According to TM, a K2PbSnAs2(11-20) slab (space group P3m1) (4.2 Å slab) has an electron affinity of 2.51 eV. At the rSCAN level, an arsenopyrite-type rhodium diphosphide(100) slab (space group P21/c) (10.6 Å slab) shows an electron affinity of 5.32 eV. According to r2SCAN+rVV10, an ultrathin sheet of silicon diarsenide (SiAs2) has an electron affinity of 3.86 eV. According to r²SCAN, a slab model of the (11-20) surface of MgLa2HfO6 (thickness ~11 Å, Se replacing the outermost O atoms) has an electron affinity of 4.02 eV.